Computed values

clean silicon (100) surface with buckled Si-Si dimers and p(2×2) periodicity, etch step CH3F(g) → CH3 (on 1 Si) + F (on 1 Si) (CH3F breaking its C-F bond), 1.18 nm² cell | r²SCAN+rVV10 (remark: not checked against measurements) | activation barrier (from the adsorbed state): 0.14 eV | transition-state energy (relative to the separated reactants): -0.36 eV | reverse barrier: 3.45 eV | overall barrier (largest rise from any state to a later one): 0.14 eV